Simulation summary

| crystal | space group | method | remark | result |
|---|---|---|---|---|
| Y2CH2 | P-3m1 | r2SCAN + SOC | The undoped crystal's own electrons and holes change the coefficient by 10 μV/K or more up to 10²⁰ per cm³ at 300 K, up to 10²⁰ at 600 K and up to 10²⁰ at 900 K, and the second set's often at heavier doping and lower temperature too. Those values, of which some even have their sign reversed, hang on the overlap, and on giving electrons and holes the same relaxation time. r2SCAN can close a real gap. HSE06 gives these bands no gap | undoped electrical conductivity over relaxation time at 300 K 29 ×10¹⁸ per Ω m s; undoped electrical conductivity over relaxation time at 600 K 30 ×10¹⁸ per Ω m s; undoped electrical conductivity over relaxation time at 900 K 33 ×10¹⁸ per Ω m s |
| scandium iridium boride ScIr3B4 | P63/m | r2SCAN + SOC | The undoped crystal's own electrons and holes change the coefficient by 10 μV/K or more up to 10²¹ per cm³ at 300 K, up to 10²¹ at 600 K and up to 10²¹ at 900 K, and the second set's often at heavier doping and lower temperature too. Those values hang on the overlap, and on giving electrons and holes the same relaxation time. r2SCAN can close a real gap. HSE06 gives these bands no gap | σ_a/τ (undoped, 300 K) 36 ×10¹⁸ per Ω m s; σ_a/τ (undoped, 600 K) 39 ×10¹⁸ per Ω m s; σ_a/τ (undoped, 900 K) 41 ×10¹⁸ per Ω m s; ratio of c-axis electrical conductivity to relaxation time at 300 K without doping 74 ×10¹⁸ per Ω m s; ratio of c-axis electrical conductivity to relaxation time at 600 K without doping 77 ×10¹⁸ per Ω m s; ratio of c-axis electrical conductivity to relaxation time at 900 K without doping 84 ×10¹⁸ per Ω m s |
| wurtzite InSb | P63mc | HSE06 + SOC | - | undoped electrical conductivity over relaxation time at 300 K 0.047 ×10¹⁸ per Ω m s; undoped electrical conductivity over relaxation time at 600 K 0.38 ×10¹⁸ per Ω m s; undoped electrical conductivity over relaxation time at 900 K 0.96 ×10¹⁸ per Ω m s |
| NiKIO6 | P312 | r2SCAN + SOC | The holes are so heavy that they may hop rather than move in bands, which the calculation assumes | undoped electrical conductivity over relaxation time at 900 K 0.00022 ×10¹⁸ per Ω m s |